{"formula": "Al3GaTe2SeS", "case": "sheet", "xc": "PET-OMAD-S+D3(BJ) (machine-learned potential)", "mixing enthalpy ΔH_mix with respect to Al4Te2SeS and Ga4Te2SeS in the same 2D structure [meV per atom]": 11.42}